Simulation summary

We ran r2SCAN on LiYAc2S5 [Cmc21] and found that its number of electrons in occupied 4d states per Y atom is 1.7, its number of electrons in occupied 6d states per Ac atom is 1.8, its number of electrons in occupied 5f states per Ac atom is 0.5, its occupied Ac 5f band centre relative to the VBM is -3.00 eV, its number of electrons in occupied 3p states per S atom is 4.7 and its occupied S 3p band centre relative to the VBM is -1.83 eV.

We ran r2SCAN+U on As2CuO6 [C2/m] and found that its number of electrons in occupied 3d states per Cu atom is 9.1, its occupied Cu 3d band centre relative to the VBM is -3.29 eV, its number of electrons in occupied 4s states per As atom is 0.7, its occupied As 4s band centre relative to the VBM is -9.74 eV, its number of electrons in occupied 4p states per As atom is 1.2 and its occupied As 4p band centre relative to the VBM is -5.61 eV.

We ran r2SCAN+U on NaTl2CeBr6 [P21/c] and found that its number of electrons in occupied 6s states per Tl atom is 2.0, its occupied Tl 6s band centre relative to the VBM is -4.12 eV, its number of electrons in occupied 6p states per Tl atom is 0.7, its number of electrons in occupied 5d states per Ce atom is 1.6, its number of electrons in occupied 4f states per Ce atom is 1.2 and its occupied Ce 4f band centre relative to the VBM is -0.13 eV.

When Al3InY4 [P4/mmm] is calculated with r2SCAN, the number of electrons in occupied 3p states per Al atom is 2.2 and the E_F-referenced center of mass of the occupied Al 3p partial DOS is -2.29 eV.

When AlB8NbTa2 [P6/mmm] is calculated with r2SCAN, the number of electrons in occupied 5d states per Ta atom is 3.9, the E_F-referenced center of mass of the occupied Ta 5d partial DOS is -4.63 eV, the number of electrons in occupied 4d states per Nb atom is 4.1, the E_F-referenced center of mass of the occupied Nb 4d partial DOS is -4.55 eV, the number of electrons in occupied 3p states per Al atom is 1.4 and the E_F-referenced center of mass of the occupied Al 3p partial DOS is -8.94 eV.

When Ga2PdRu [Fm-3m] is calculated with r2SCAN, the number of electrons in occupied 4p states per Ga atom is 2.0 and the E_F-referenced center of mass of the occupied Ga 4p partial DOS is -4.78 eV.

When double perovskite In2MnNiO6 is calculated with r2SCAN+U, the number of electrons in occupied 3d states per Ni atom is 8.2, the occupied Ni 3d band centre relative to the VBM is -2.82 eV, the number of electrons in occupied 3d states per Mn atom is 4.8, the occupied Mn 3d band centre relative to the VBM is -4.23 eV, the number of electrons in occupied 5s states per In atom is 0.6 and the occupied In 5s band centre relative to the VBM is -5.40 eV.

We ran r2SCAN on In3Ir2Zr3 [P-62m] and found that its number of electrons in occupied 5p states per In atom is 2.3 and its E_F-referenced center of mass of the occupied In 5p partial DOS is -3.06 eV.

We ran r2SCAN+rVV10 on Y8PdGe3Te4 [R-3m] and found that its number of electrons in occupied 4d states per Y atom is 2.0, its E_F-referenced center of mass of the occupied Y 4d partial DOS is -2.67 eV, its number of electrons in occupied 4d states per Pd atom is 9.3, its E_F-referenced center of mass of the occupied Pd 4d partial DOS is -3.49 eV, its number of electrons in occupied 4s states per Ge atom is 1.4 and its E_F-referenced center of mass of the occupied Ge 4s partial DOS is -8.15 eV.

We ran r2SCAN+rVV10 on C14H28N12O10 [P-1] and found that its number of electrons in occupied 2p states per C atom is 2.2, its occupied C 2p band centre relative to the VBM is -5.43 eV, its number of electrons in occupied 1s states per H atom is 0.5, its occupied H 1s band centre relative to the VBM is -6.43 eV, its number of electrons in occupied 2p states per O atom is 4.8 and its occupied O 2p band centre relative to the VBM is -3.21 eV.

When GaRh2SiSr [P4/nmm] is calculated with r2SCAN, the number of electrons in occupied 4d states per Rh atom is 8.5, the E_F-referenced center of mass of the occupied Rh 4d partial DOS is -2.87 eV, the number of electrons in occupied 4s states per Ga atom is 1.2, the E_F-referenced center of mass of the occupied Ga 4s partial DOS is -6.71 eV, the number of electrons in occupied 4p states per Ga atom is 2.1 and the E_F-referenced center of mass of the occupied Ga 4p partial DOS is -3.27 eV.

We ran r2SCAN on ZrNi9Zn2 [P4/mmm] and found that its number of electrons in occupied 4d states per Zr atom is 3.3, its E_F-referenced center of mass of the occupied Zr 4d partial DOS is -3.04 eV, its number of electrons in occupied 3d states per Ni atom is 8.9, its E_F-referenced center of mass of the occupied Ni 3d partial DOS is -1.87 eV, its number of electrons in occupied 3d states per Zn atom is 10 and its E_F-referenced center of mass of the occupied Zn 3d partial DOS is -7.17 eV.

We ran r2SCAN+rVV10 on Se2Te [R-3m] and found that its number of electrons in occupied 5s states per Te atom is 2.0, its occupied Te 5s band centre relative to the VBM is -11.59 eV, its number of electrons in occupied 5p states per Te atom is 3.2, its number of electrons in occupied 4p states per Se atom is 4.4 and its occupied Se 4p band centre relative to the VBM is -2.64 eV.

When Cs8Sb2S [Immm] is calculated with r2SCAN+rVV10, the number of electrons in occupied 3p states per S atom is 5.4 and the occupied S 3p band centre relative to the VBM is -1.88 eV.

We ran r2SCAN on AlIr2O6 [P321] and found that its number of electrons in occupied 3p states per Al atom is 0.6, its E_F-referenced center of mass of the occupied Al 3p partial DOS is -6.06 eV, its number of electrons in occupied 5d states per Ir atom is 6.6, its E_F-referenced center of mass of the occupied Ir 5d partial DOS is -3.78 eV, its number of electrons in occupied 2p states per O atom is 4.9 and its E_F-referenced center of mass of the occupied O 2p partial DOS is -4.79 eV.

We ran r2SCAN on Nb3V8Zr [P3m1] and found that its number of electrons in occupied 4d states per Zr atom is 3.2, its E_F-referenced center of mass of the occupied Zr 4d partial DOS is -1.31 eV, its number of electrons in occupied 4d states per Nb atom is 4.3, its E_F-referenced center of mass of the occupied Nb 4d partial DOS is -1.48 eV, its number of electrons in occupied 3d states per V atom is 4.0 and its E_F-referenced center of mass of the occupied V 3d partial DOS is -1.21 eV.